Calculated properties

Hf7Si (hafnium silicide) (space group I4/mmm) by LAK -> volume per atom 21.8 Å3/atom
CsSrSb (cesium strontium antimonide) (space group P63/mmc) by MACE-MPA-0 (machine-learned potential) -> volume per atom 39.1 Å3/atom